- clean (100) facet of the cubic polymorph of TaN (distorted structure), surface Ta atom (bonded to 4 N, and to C of the adsorbate; 0.7 Å below the adsorbate-free surface's top heavy atom; one of 2 alike) beside reacted CF (split into C (on N and Ta) and F (on Ta)), at a coverage of 0.65/nm²: r²SCAN ΔSCF on r²SCAN+rVV10 geometries (remark: its lab check passed, but had no case like this; the thin slab distorts; the surface is metastable, as it has a lower form; the slab is probably too thin, so it may be 0.4 eV off; its calibration, in a metal, may not carry over; other products may be lower) core-level Ta 4f7/2 binding energy (from the Fermi level, calibrated to one measured line) 23.64 eV